[r2SCAN+D3(BJ)] Cu4In4Se7S in Imm2, no. 44 (remark: doubtful: it includes the strain energy of another functional's geometry): energy of mixing from CuInS2 and CuInSe2 in the P-4m2 structure = 2.685 meV/atom